hexagonal La2O3 (P-3m1), Ge on La's site next to N on O's site, charge +1, spin 1/2, on the O site with 4 La at a mean 2.39 Å, about C1 symmetry, nucleus: La with 6 O at 2.35 to 2.75 Å and 1 N at 2.61 Å, 2.61 Å from the atom with the most spin by PBEsol on HSE06 geometries (remark: this charge is never the stable one; the isotropic part lacks core polarization) => isotropic HFCC for lanthanum-139 -3.72 MHz, b(¹³⁹La) (A∥ = a_iso + 2b) 8.22 MHz